Simulation summary

Formula  Symmetry  Theory  Arithmetic mean of the Voigt and Reuss shear moduli [GPa]  Young's modulus E in the Hill approximation [GPa]  Hill-averaged Poisson ratio  Longitudinal wave velocity of the polycrystalline aggregate [km/s]  S-wave velocity of the polycrystalline material [km/s]  Debye temperature from elastic constants [K]
V6Mo3ZnW2  Immm  MACE-MPA-0 (machine-learned potential)  77.58  209.9  0.353  5.893  2.809  386.2